| crystal | space group | system | functional | result |
|---|---|---|---|---|
| ordered Ga$_{1.5}$Al$_{0.5}$O$_{3}$ | Cm, #8 | temperature: 300, carriers: electrons, doping: 19 | r2SCAN | AMSET n-type PF_best/PF_worst at room temperature and the optimal doping for the best axis 1.1; ZT at optimal n-type doping (T = 300 K, assumed κ$_{L}$) 0.09; CBM deformation potential E$_{def}$ 7.1 eV; optical dielectric constant (AMSET input) 3.6; ε$_{static}$ as supplied to AMSET 10.3; effective polar optical phonon energy ħω_po 71 meV |
| SrRu$_{2}$H$_{6}$ | Fd$\bar{3}$m, #227 | - | HSE06 | ΔE$_{f}$ -0.40 eV/atom |
| ordered K$_{0.5}$Na$_{0.5}$P$_{3}$ | P1, #1 | - | HSE06 | theoretical band gap E$_{g}$ 2.44 eV |
| Bi$_{2}$TiO$_{5}$ | Cmc2$_{1}$, #36 | - | r²SCAN with spin-orbit coupling | r2SCAN spin splitting at the valence band maximum 0.000 meV; r²SCAN linear spin-splitting constant α$_{VBM}$ 0.03 eV Å; r2SCAN Rashba fraction of the VBM spin texture 0.00 %; CBM spin splitting (r2SCAN) 70 meV; r²SCAN linear spin-splitting constant α$_{CBM}$ 0.53 eV Å |
| V3SiC | Cmcm | (150) surface | r2SCAN | surface energy per unit area 2.42 J m⁻² |
| Ba$_{2}$SnSbO$_{6}$ | P4/mmm, #123 | - | r²SCAN+rVV10, for the best-conducting or the mean polarisation | threshold energy for interband transitions to give ε″ = 1 (most conductive or averaged polarisation) 4.38 eV; lowest plasmon excitation energy (polarization-averaged or polarized along the best-conducting direction) 1.76 eV |
| CrKr$_{2}$F$_{10}$ | R$\bar{3}$m, #166 | - | r²SCANh | theoretical band gap E$_{g}$ 1.95 eV |
| Na$_{2}$NiHfO$_{4}$ | P2/c, #13 | - | r²SCAN+U | V/N 11.3 Å^3/atom |
| Y3AlB | Pm-3m | (100) surface | r2SCAN | surface energy per unit area 0.96 J m⁻² |
| InGa7N8 | Cm | - | Boltzmann equation in the hybrid HSE06 | highest-to-lowest directional ratio of lattice thermal conductivity κ$_{l}$ at room temperature obtained by solving the BTE with HSE06 1.09; LTC in the most thermally resistive direction at room temperature from the phonon Boltzmann equation at the HSE06 level 95.03 W m⁻¹ K⁻¹; HSE06-BTE average phonon linewidth normalized by frequency at room temperature 0.22 %; Tr(κ$_{ph}$)/3 at room temperature at the HSE06 level 100.4 W m⁻¹ K⁻¹ |
| CaCo$_{5}$O$_{10}$ | C2/c, #15 | - | r²SCAN+U | ΔE$_{f}$ -1.31 eV/atom |
| Mg$_{4}$Ni$_{6}$Ge$_{2}$AsO$_{16}$ | R3m, #160 | u: 7.9, double counting: following, bands: r2scan, kelvin: 600, wavelength: 5000 | r²SCAN+DMFT at 600 K with U = 7.9 eV and no U on the anions, paramagnetic, from the conductivity under 0.5 eV | ħω_p (DMFT, σ(ω) integrated from 0 to 0.5 eV) 1.88 eV |
| W$_{3}$Mn | Fm$\bar{3}$m, #225 | - | Meep, on r²SCAN | WGP ER (λ = 365 nm) 39.3 dB; WGP transmittance at 365 nm 64 % |
| TbCoC$_{2}$ | Amm2, #38 | - | r2SCAN | ΔE$_{f}$ -0.39 eV/atom |
| ScMn$_{2}$Ge$_{2}$ | I4/mmm, #139 | - | r2SCAN | ΔE$_{f}$ -0.45 eV/atom |
| MnPdO$_{4}$ | P2$_{1}$2$_{1}$2, #18 | - | r²SCAN+U | ρ 6.37 g/cc |